First-principles data

[PET-OMat-S (machine-learned potential)] ordered Hf0.75Zr0.25N in C2/c, no. 15: mean atomic volume = 11.8 Å³/atom
[rVV10] CuNi2S6 in C2/m, no. 12: mean atomic volume = 17.0 Å³/atom